Q: What does r2SCAN give for a Mg2Ni3Ga(01-12) slab (R-3m) (top layer a half layer of NiGa, then Mg)?
A: The workfunction is 4.11 eV.

Task: estimate the r²SCAN with HSE06 band edges result for a nitrogen-for-antimony substitution (N(Sb)) in half-Heusler ScNiSb (in the growth that favours it most).
Answer: E_form (EF at midgap) 5.39 eV